Simulation summary

Compound & Case & Functional & Remark & Peak cross-section of the O K-edge absorption (the only peak) [Mb] \\
\hline
amorphous InGaZnO4 (cooled at 270 K/ps) & O atom (neighbours Zn at 1.96 Å (which has 4 O), In at 2.10 Å (4 O), In at 2.24 Å (6 O), In at 2.37 Å (6 O)), defect-free, quenched sample 6, 1 eV broadening, energy scale calibrated to ZnO's measured peak & r2SCAN with a full core hole & not checked against measurements; a learned potential made the glass & 1.01 \\